DFT results

Crystal, Symmetry, Case, Functional, Result
Mg3Al2N4, C2/c, +1.5% uniaxial strain along [001], PBE, volume per atom 11.2 Å³ per atom
TaTe₂, -, "two-dimensional (2D) nanosheet, under an in-plane biaxial strain of +4.5%", PBE, work function Φ 5.02 eV
tetragonal Ruddlesden-Popper Sr3Hf2O7, I4/mmm, +2.4% uniaxial strain along [110], PBE, orientationally averaged effective hole mass (harmonic average) 1.443 m₀; strain energy 4.774 meV/atom; uniaxial stress σ (positive in tension) 4.406 GPa
NaFeS₂, "P4₁2₁2, #92", -, PBEsol, maximum local spin moment 2.750 μB